Task: estimate the r2SCAN+U+rVV10 result for Tl₃Cr₂Cl₇ [I4/mmm, no. 139].
Answer: ⟨V_Bader⟩(Tl) 30.8 Å³, ⟨V_Bader⟩(Cr) 10.7 Å³ and ⟨V_Bader⟩(Cl) 27.4 Å³

Task: estimate the DFT-r2SCAN result for K3Ag2PdF9 [P-3m1].
Answer: ⟨V_Bader⟩(K) 20.7 Å³, ⟨V_Bader⟩(Ag) 15.8 Å³, ⟨V_Bader⟩(Pd) 11.8 Å³ and ⟨V_Bader⟩(F) 15.2 Å³

Q: What does DFT-r2SCAN give for Cs₂PbF₈ [C2/m, no. 12]?
A: The ⟨V_Bader⟩(Cs) is 36.2 Å³, the ⟨V_Bader⟩(Pb) is 13.1 Å³ and the ⟨V_Bader⟩(F) is 16.8 Å³.

Q: What does DFT-r2SCAN give for BiScSbO₆ [P3̄1c, no. 163]?
A: The ⟨V_Bader⟩(Bi) is 15.8 Å³, the ⟨V_Bader⟩(Sc) is 8.3 Å³, the ⟨V_Bader⟩(Sb) is 9.0 Å³ and the ⟨V_Bader⟩(O) is 13.9 Å³.

Task: estimate the DFT-r2SCAN result for SrMg₃Al [P2₁/m, no. 11].
Answer: ⟨V_Bader⟩(Sr) 24.3 Å³, ⟨V_Bader⟩(Mg) 19.1 Å³ and ⟨V_Bader⟩(Al) 55.0 Å³

Q: What does r2SCAN+rVV10 give for BaIn₂Bi₂ [P6₃/mmc, no. 194]?
A: The ⟨V_Bader⟩(Ba) is 30.2 Å³, the ⟨V_Bader⟩(In) is 31.9 Å³ and the ⟨V_Bader⟩(Bi) is 46.4 Å³.

Q: What does DFT-r2SCAN give for Zr5Co3 [P63/mcm]?
A: The ⟨V_Bader⟩(Zr) is 16.3 Å³ and the ⟨V_Bader⟩(Co) is 20.6 Å³.

Q: What does r2SCAN+U give for RbNaMoF6 [P-31c]?
A: The ⟨V_Bader⟩(Rb) is 27.3 Å³, the ⟨V_Bader⟩(Na) is 8.4 Å³, the ⟨V_Bader⟩(Mo) is 10.5 Å³ and the ⟨V_Bader⟩(F) is 17.5 Å³.

Task: estimate the r2SCAN+rVV10 result for C₁₄H₁₈Cl₂N₂Pd [P1̄, no. 2].
Answer: ⟨V_Bader⟩(N) 11.5 Å³, ⟨V_Bader⟩(H) 6.2 Å³, ⟨V_Bader⟩(Pd) 18.2 Å³, ⟨V_Bader⟩(C) 10.0 Å³ and ⟨V_Bader⟩(Cl) 32.6 Å³

Q: What does DFT-r2SCAN give for V₂RhPd [P4/mmm, no. 123]?
A: The ⟨V_Bader⟩(V) is 10.3 Å³, the ⟨V_Bader⟩(Rh) is 17.4 Å³ and the ⟨V_Bader⟩(Pd) is 17.1 Å³.

Task: estimate the DFT-r2SCAN result for CrFe₂Co [P4/mmm, no. 123].
Answer: ⟨V_Bader⟩(Cr) 10.6 Å³, ⟨V_Bader⟩(Fe) 11.9 Å³ and ⟨V_Bader⟩(Co) 12.5 Å³

Task: estimate the r2SCAN+rVV10 result for C₁₄H₁₄ClN₃O₂ [P2₁, no. 4].
Answer: ⟨V_Bader⟩(C) 9.5 Å³, ⟨V_Bader⟩(H) 6.2 Å³, ⟨V_Bader⟩(O) 16.1 Å³, ⟨V_Bader⟩(N) 12.9 Å³ and ⟨V_Bader⟩(Cl) 30.9 Å³

Q: What does DFT-r2SCAN give for ScHfZnAl [F-43m]?
A: The ⟨V_Bader⟩(Sc) is 11.8 Å³, the ⟨V_Bader⟩(Hf) is 19.1 Å³, the ⟨V_Bader⟩(Zn) is 20.0 Å³ and the ⟨V_Bader⟩(Al) is 22.7 Å³.

Task: estimate the r2SCAN+rVV10 result for Cs₂Li₂SiSe₄ [P1̄, no. 2].
Answer: ⟨V_Bader⟩(Cs) 39.0 Å³, ⟨V_Bader⟩(Li) 3.7 Å³, ⟨V_Bader⟩(Si) 8.4 Å³ and ⟨V_Bader⟩(Se) 42.2 Å³

Q: What does DFT-r2SCAN give for KYB₁₂ [Fm3̄m, no. 225]?
A: The ⟨V_Bader⟩(K) is 15.5 Å³, the ⟨V_Bader⟩(Y) is 15.2 Å³ and the ⟨V_Bader⟩(B) is 9.3 Å³.

Task: estimate the DFT-r2SCAN result for Cm4NiRh3 [Pmm2].
Answer: Bader basin volume averaged over Cm sites 21.0 Å³, ⟨V_Bader⟩(Ni) 18.6 Å³ and ⟨V_Bader⟩(Rh) 22.7 Å³

Q: What does DFT-r2SCAN give for ErCu₄Al₈ [I4/mmm, no. 139]?
A: The ⟨V_Bader⟩(Er) is 16.2 Å³, the ⟨V_Bader⟩(Cu) is 18.5 Å³ and the ⟨V_Bader⟩(Al) is 12.9 Å³.

Task: estimate the r2SCAN+U+rVV10 result for Cs₂Cu₃PuCl₁₂ [C2/m, no. 12].
Answer: ⟨V_Bader⟩(Cs) 43.6 Å³, ⟨V_Bader⟩(Cu) 10.9 Å³, ⟨V_Bader⟩(Pu) 18.1 Å³ and ⟨V_Bader⟩(Cl) 30.7 Å³

Task: estimate the DFT-r2SCAN result for Zr₂NiN [Cmcm, no. 63].
Answer: ⟨V_Bader⟩(Zr) 13.4 Å³, ⟨V_Bader⟩(Ni) 17.3 Å³ and ⟨V_Bader⟩(N) 13.4 Å³

Task: estimate the DFT-r2SCAN result for TaCo₃Zn₂ [Cmmm, no. 65].
Answer: ⟨V_Bader⟩(Ta) 13.3 Å³, ⟨V_Bader⟩(Co) 12.8 Å³ and ⟨V_Bader⟩(Zn) 11.8 Å³

Q: What does DFT-r2SCAN give for Mg₂ZnGa [P4/mmm, no. 123]?
A: The ⟨V_Bader⟩(Mg) is 6.5 Å³, the ⟨V_Bader⟩(Zn) is 28.5 Å³ and the ⟨V_Bader⟩(Ga) is 30.5 Å³.

Q: What does r2SCAN+rVV10 give for KUI₂Br₈ [P1̄, no. 2]?
A: The ⟨V_Bader⟩(K) is 22.2 Å³, the ⟨V_Bader⟩(U) is 18.6 Å³, the ⟨V_Bader⟩(I) is 46.1 Å³ and the ⟨V_Bader⟩(Br) is 39.0 Å³.

Q: What does DFT-r2SCAN give for TiRh₃Ga₂ [P4/mmm, no. 123]?
A: The ⟨V_Bader⟩(Ti) is 9.6 Å³, the ⟨V_Bader⟩(Rh) is 17.4 Å³ and the ⟨V_Bader⟩(Ga) is 10.9 Å³.

Q: What does DFT-r2SCAN give for La₅In₂ [Ibam, no. 72]?
A: The ⟨V_Bader⟩(La) is 30.8 Å³ and the ⟨V_Bader⟩(In) is 41.0 Å³.